LAK ΔSCF on r2SCAN geometries gives an O atom (of a hydroxyl; neighbours Zn at 2.00 Å (which has 4 O), In at 2.33 Å (5 O), In at 2.48 Å (4 O); H at 0.971 Å; 0.97 Å from the defect) at interstitial H (charge -1; as a hydroxyl; nearest metals Zn at 2.5 Å, In at 2.8 Å, Ga at 2.9 Å, In at 2.9 Å and Ga at 3.5 Å) in amorphous InGaZnO4 of low density (4.75 g/cm³) (remark: a learned potential made the glass; it may ionize in a larger cell; metals trap two of the electrons, and in HSE06 such forms are almost never as stable as charge +1; includes a lasting rearrangement of the glass; without the cell's charged background, about 0.2 eV higher per unit of positive charge) a core-level O 1s binding-energy shift (relative to its element's mean in the defect-free film) of 0.93 eV.

r2SCAN ΔSCF on HSE06 geometries gives an O atom (bonded to 2 Si at 1.62 to 1.67 Å with an angle of 129°; 5.1 Å from the defect's centre; 0.8 Å into the amorphous SiO2 from the interface) at interstitial H (charge -1; 0.7 Å into the amorphous SiO2 from the interface) in a stack of SiO2 on Si0.75Ge0.25(001) strained to Si (remark: atoms' shifts narrowly missed their lab check; one small model of the interface; the alloy is an ordered stand-in) a core-level O 1s binding-energy shift (relative to the same atom without the defect) of -0.43 eV.